Simulation summary

HSE06-D3//r2SCAN+rVV10 predicts that HCOOH(ads) on Si0.5Ge0.5(100)-(2×1)-Cl, with two Cl per dimer, one on each atom (coverage 0.82 × 10¹⁴ cm⁻², molecular state) (remark: not checked against measurements; one random arrangement of the alloy) has an adsorption energy, negative when adsorption is favourable of -0.39 eV.

RPBE gives chlorine adatom on the clean TiN (100) surface (coverage of 0.86 × 10¹⁴ cm⁻²) (remark: the same calculation in r2SCAN+rVV10 missed its lab check) an adsorption energy, negative when adsorption is favourable of -3.62 eV and an energy of adsorption from half an isolated Cl2 molecule of -2.32 eV.

r2SCAN+rVV10 gives O3 adsorbed on 4H-SiC(0001) with monolayer H termination of the top Si atoms (coverage 1.02 × 10¹⁴ cm⁻², molecular state) (remark: not checked against measurements; at best metastable, as a reacted form is lower in r2SCAN+rVV10) an adsorption energy, negative when adsorption is favourable of -0.18 eV.

RPBE-D3//r2SCAN+rVV10 gives W(CO)6 adsorbed on α-cristobalite SiO2(101) with 4.9 single silanols per nm² (coverage 0.61 per nm², intact) (remark: the same calculation in r2SCAN+rVV10 missed its lab check) an adsorption energy, negative when adsorption is favourable of -0.48 eV.

HSE06-D3//r2SCAN+rVV10 predicts that adsorption of ZrCl4 on bare hexagonal La2O3(0001) (coverage 0.83 × 10¹⁴ cm⁻², molecular state) (remark: not checked against measurements) has an adsorption energy, negative when adsorption is favourable of -3.39 eV.

ωB97M-V//r2SCAN+rVV10 predicts that CO adsorbed on a free monolayer of h-BN (coverage 0.74 per nm², intact) (remark: not checked against measurements) has an adsorption energy, negative when adsorption is favourable of -0.13 eV.

rev-vdW-DF2//r2SCAN+rVV10 predicts that TiCl4 on hydroxylated anatase TiO2(001) with 4.7 terminal OH per nm² (coverage 0.78 × 10¹⁴ cm⁻², molecular state) (remark: not checked against measurements; the real surface's reconstruction is left out; a bond of the surface opens) has an adsorption energy, negative when adsorption is favourable of -1.13 eV.

ωB97M-V//r2SCAN+rVV10 gives Hf(MeCp)2Me(OMe) adsorbed on hydroxylated α-Al2O3(0001), with 15.3 bridging OH per nm² (coverage 0.73 × 10¹⁴ cm⁻², molecular state) (remark: not checked against measurements) an adsorption energy, negative when adsorption is favourable of -1.15 eV.